First-principles data

Calculations on MgRh₂Zn (Fm3̄m) with WC yield a density of states within about 0.2 eV of the Fermi level of 0.792 states/eV per atom and a mean Fermi velocity of 4.728 10⁵ m/s. With rVV10, we obtain for Hf3CuAl3Si2 (P-62m) a density of states within about 0.2 eV of the Fermi level of 0.354 states/eV per atom.